At the DFT (LDA) level, 1T-PdSe2 (P-3m1) (started as octahedral (1T)) (remark: doubtful: it includes the strain energy of another functional's geometry) shows an E − E(Pnnm) of -59.97 meV atom⁻¹.